Simulation summary

the reaction Al(EtCp)(CH3)2* → Al(EtCp)(CH3)* + CH3* on Al/Ru-terminated RuAl(110); rev-vdW-DF2 (remark: this method puts whole depositions too far uphill; an adsorbate's ring lies on the surface, and has nearly left its metal); reaction energy with each species adsorbed separately: -0.16 eV